Y3AlN2 (space group P63/mmc, no. 194) by r2SCAN+rVV10 → density 4.87 g/cm³, energy above competing phases 124 meV/atom, cohesive energy 5.80 eV/atom, states at Fermi level 0.34 per eV per atom